Crystal, Space group, Case, Theory, Result
orthorhombic Mo2ReTe8V, "Pmm2, No. 25", "Br substituting for Te (Br_Te) (next to 2 Mo and 1 Re), doped with 12.5% bromine", rVV10, electronic density of states near the Fermi level (within about 0.4 eV) 0.491 states/eV per atom; spin polarisation of the electronic states near the Fermi level -11.58 %; maximum local spin moment 0.734 μ_B
orthorhombic Cu5PtZn6, "Immm, No. 71", -, DFT (PBEsol), electronic density of states near the Fermi level (within about 0.4 eV) 0.272 states/eV per atom